Computed values

compound; symmetry; functional; elastic stiffness constant C44 [GPa]; elastic stiffness constant C55 [GPa]; elastic stiffness constant C66 [GPa]; elastic stiffness constant C14 [GPa]; elastic stiffness constant C15 [GPa]; elastic stiffness constant C16 [GPa]
C10H14LiN5O3; No. 2; r2SCAN+rVV10; 3.7; 3.4; 3.3; 1.1; 0.9; -1.3